DFT results

N12 gives CsKPdH2 (R3m, No. 160) a mean atomic volume of 29.4 A^3/atom.
r²SCAN gives Y2AlGaW2O12 (P-3) (on the lattice of Sc2AlGaW2O12) a theoretical electronic band gap of 3.58 eV.
GGA-PBEsol gives MgYAl4 (Immm, No. 71) an a-axis lattice constant of 4.475 Å, a cell parameter along the b axis of 6.448 Å, a length of lattice vector c of 8.096 Å, a density ρ of 3.144 g/cm3 and a mean nearest-neighbour distance of 2.777 Å. In the lab, MgYAl4 (MgZn2 type, P63/mmc) shows a density of 3.48 g/cm³ (X-ray density, X-ray diffraction).
HSE gives ordered W0.75Mo0.25 (P4/nmm, No. 129) (remark: doubtful) a density of electronic states g(E) within roughly 0.2 eV on either side of the Fermi level of 0.362 states/eV per atom.
GGA-PBEsol gives SrMgZn2Si2 (P-3m1, No. 164) an E_f of -0.27 eV atom⁻¹.
HSE predicts that ordered Si0.5Ge0.5 (P21, No. 4) (ε_[100] = -2%, uniaxial) has a theoretical electronic band gap of 1.34 eV. Experimentally, Si0.5Ge0.5 (alloy, amorphous) has an optical gap of 1.45 eV (film, hydrogenated a-Si,Ge:H, about 50 at.% Ge, glow discharge, Tauc plot).
r²SCAN predicts that VMo (P4/mmm, No. 123) (3/3 SL) has a mean atomic volume of 14.4 A^3/atom.
SevenNet-l3i5 (machine-learned potential) gives Sb2Al2N3P (P3m1) (remark: doubtful: it relaxed to a cell whose proportions differ from the given one's by over 8%) an E_f of -0.40 eV atom⁻¹.
r²SCAN gives CaB2O4 (Cccm, No. 66) a theoretical electronic band gap of 6.10 eV.
r²SCAN+D3(BJ) predicts that CdAlBiSe (R3m, No. 160) has a mean atomic volume of 29.8 A^3/atom.
r²SCAN gives Ca2MgSi3 (R-3m, No. 166) a density of electronic states g(E) within roughly 0.2 eV on either side of the Fermi level of 0.276 states/eV per atom, a direction-averaged Drude plasma frequency of 5.069 eV, a Drude ħω_p (ab-plane component) of 5.977 eV, an ω_p ∥ c of 2.370 eV, a ρ × λ (directional average) of 18.50 10⁻¹⁶ Ω m² and an in-plane ρ_0 × λ (⊥ c) of 13.65 10⁻¹⁶ Ω m².
r²SCAN gives KGdTe2 (R-3m, No. 166) (ε_[0001] = -0.8%, uniaxial) (remark: without LO-TO splitting) a highest optical phonon frequency at Γ of 147 cm^-1.
HSE gives Zr2B (R3m, No. 160) a mean atomic volume of 17.0 A^3/atom.
PBEsol+D3(BJ) predicts that ordered Ba0.25Ca0.75O (P63/mmc, No. 194) (remark: doubtful: it includes the strain energy of another functional's geometry) has an E_f of -3.01 eV atom⁻¹.
vdW-DF-cx gives InAlCl6 (C2) (+1% biaxial strain in the (001) plane, other dimensions held) a theoretical electronic band gap of 3.41 eV.
PET-OMat-S (machine-learned potential) predicts that Hf2Ta2CN3 (P4mm, No. 99) has a lowest optical-branch frequency at the BZ center (negative for an imaginary mode) of 83.46 cm^-1.